crystal; space group; theory; remark; formation energy [eV/atom]
Hf3S2Se3Te; P3m1; r2SCAN+D3(BJ); -; -1.56
Ga₄TeSeS₂; Cm; PET-OMat-S+D3(BJ) (machine-learned potential); -; -0.55
MgCd₂S₂Te; Imm2; HSE06; -; -0.89
Ag₂NaRbSe₂; P3̄m1; GGA-PBEsol; -; -0.62
AuMgCsSe₂; Cmme; MACE-MPA-0 (machine-learned potential); -; -0.99
ZnAuPdCa; R3m; r2SCAN+SOC; -; -0.62
HfY₂Mg₃; P4/mmm; rSCAN; doubtful: it includes the strain energy of another functional's geometry; 0.01
Rh₂NbHf₃; P4/mmm; HSE06; -; -0.68
Nb2CrRu; Fm-3m; LDA; -; -0.13
SnPb3S8; R-3; r²SCAN; -; -0.36
Mg2Hg4Se5S; Cm; GGA-PBEsol; -; -0.55
Ti₃SSe₅; P3m1; r2SCAN+D3(BJ); -; -1.35